DFT results

HSE predicts that Pb4SnS2Se3 (No. 166) has an E_form of -0.55 eV atom⁻¹. r²SCAN+rVV10 predicts that Zr3C (No. 182) has an E_form of -0.48 eV atom⁻¹. GGA-PBEsol predicts that Ba2TiSnO6 (No. 123) has an E_form of -2.74 eV atom⁻¹. PBEsol+D3(BJ) gives Ca2MgO3 (P-3m1) an E_form of -3.16 eV atom⁻¹. GGA-PBEsol predicts that La3GeS2 (No. 12) (C2/m site ordering) has an E_form of -1.79 eV atom⁻¹. GGA-PBEsol predicts that Ag3Ir2Co5 (No. 156) has an E_form of 0.23 eV atom⁻¹. r²SCAN gives In4Al2P3As3 (No. 156) an E_form of -0.44 eV atom⁻¹. rev-vdW-DF2 predicts that SnPt2MoTe8 (No. 10) has an E_form of -0.17 eV atom⁻¹. GGA-PBEsol predicts that WAlF6 (No. 225) has an E_form of -2.47 eV atom⁻¹. LDA predicts that Sc5Cu4Al (No. 123) (remark: doubtful: it includes the strain energy of another functional's geometry) has an E_form of -0.29 eV atom⁻¹. mBEEF predicts that BeCu2PbS4 (No. 121) (remark: doubtful: it includes the strain energy of another functional's geometry) has an E_form of -0.46 eV atom⁻¹. LDA predicts that HfTiS4 (No. 12) has an E_form of -1.77 eV atom⁻¹.